Computed values

TiGeSi (Fdd2, No. 43) / DFT-LDA / near-Fermi-level density of states (DOS, window half-width ≈ 0.2 eV): 0.361 states/eV per atom
rock-salt zirconium(III) nitride, (001) slab, 11.5 Å film / DFT (PBE) / near-Fermi-level density of states (DOS, window half-width ≈ 0.2 eV): 0.339 states/eV per atom
orthorhombic NiGe (Pnma), (100) surface, 7.9 Å film / WC / near-Fermi-level density of states (DOS, window half-width ≈ 0.2 eV): 0.548 states/eV per atom
PtMoS3Se (Pm, No. 6) / DFT-LDA / near-Fermi-level density of states (DOS, window half-width ≈ 0.2 eV): 0.352 states/eV per atom / largest local spin magnetic moment μ_spin: 0.000 Bohr magnetons